Simulation summary

| formula | space group | system | method | remark | heat of formation [eV per atom] | observed |
|---|---|---|---|---|---|---|
| WPBr | R3m | two-dimensional structure, 1-layer-thick film | PBE+D3(BJ) | - | 0.0 | - |
| Zn3SeS2 | Imm2 | - | BLYP | - | -0.9 | - |
| TaNbMo2Se8 | - | two-dimensional structure | DFT-PBEsol | doubtful: it includes the strain energy of another functional's geometry | -0.7 | - |
| rhombohedral germanium selenide | - | - | rSCAN | doubtful: it includes the strain energy of another functional's geometry | -0.2 | GeSe (Pnma): formation enthalpy = -50.3 kJ/mol (298.15 K, fluorine combustion calorimetry) |
| CoRhAgCu | P1 | - | DFT-r2SCAN | doubtful: it includes the strain energy of another functional's geometry | 0.2 | - |
| YSc2In2N5 | Imm2 | - | PET-MAD-S 1.6 (machine-learned potential) | - | -1.2 | - |
| Sb2Cl3I3 | P31m | two-dimensional structure, 1-layer-thick film | rSCAN | doubtful: it includes the strain energy of another functional's geometry | -0.7 | - |
| BiSbTe3 | P2/m | - | DFT (LDA) | doubtful: it includes the strain energy of another functional's geometry | -0.2 | - |
| BiSb3Te6 | Pm | - | r²SCAN+D4 | doubtful: it includes the strain energy of another functional's geometry | -0.2 | - |
| TiNbN2 | Pmm2 | - | PET-OMat-S (machine-learned potential) | - | -1.3 | - |
| Si2GeSn | P3m1 | - | MACE-MPA-0 (machine-learned potential) | - | 0.1 | - |
| HfTiN2 | Pmmn | - | DFT-PBEsol | - | -1.9 | - |
| IrCoSi2 | P21 | - | DFT-PBEsol | doubtful: it includes the strain energy of another functional's geometry | -0.6 | - |
| InGaAl2P4 | Pm | - | DFT (LDA) | doubtful: it includes the strain energy of another functional's geometry | -0.4 | - |
| Ti2CN | R-3m | - | DFT-r2SCAN | - | -1.5 | - |
| ScAlN2 | Pmmn | - | MACE-MPA-0+D3(BJ) (machine-learned potential) | - | -1.7 | - |